DFT results

Task: estimate the HSE06+D3(BJ) result for In6TeS2Se3 (Cm).
Answer: calculated E_g 1.26 eV

Q: What does HSE06 hybrid DFT give for a Ga2Ni2Ca(100) slab (I4/mmm) (slab thickness = 8.1 Å)?
A: The calculated E_g is 0.00 eV.

Q: What does r²SCANh give for Ga2AlInAs2Sb2 (Cm)?
A: The calculated E_g is 0.95 eV.

Q: What does HISS give for FeSr2O3 (Immm)?
A: The calculated E_g is 2.22 eV.

Task: estimate the HSE06 hybrid DFT result for cubic perovskite BaNbO3 (Pm-3m).
Answer: calculated E_g 0.00 eV

Task: estimate the HSE06 hybrid DFT result for CoCu3Sn6 (P21/c).
Answer: calculated E_g 0.00 eV

Task: estimate the HSE06 hybrid DFT result for a ZnAu4(10-11) slab (R-3m) (slab thickness = 10.0 Å).
Answer: calculated E_g 0.00 eV

Q: What does optB88-vdW give for Bi2Ru (Pnnm)?
A: The calculated E_g is 0.00 eV.

Q: What does vdW-DF3-opt1 give for a ZnLiPO4(100) slab (I-4) (slab thickness = 4.7 Å)?
A: The calculated E_g is 3.81 eV.

Q: What does PBE0@PBE give for the (010) surface of Ca2ZrSnS6 (P21/c) (7.0 Å film)?
A: The calculated E_g is 2.89 eV.

Q: What does HSE12s give for the (110) surface of Sc5RhAu4 (P4/mmm) (9.4 Å film)?
A: The calculated E_g is 0.00 eV.

Q: What does HISS give for Ga3VNb4 (I4/mcm)?
A: The calculated E_g is 0.00 eV.